DFT results

Calculations on a 2D sheet of Zr2Se2TeS with HSEsol (remark: doubtful: it includes the strain energy of another functional's geometry) yield an energy of mixing from ZrSeTe and ZrSeS as such sheets of 2.316 meV/atom.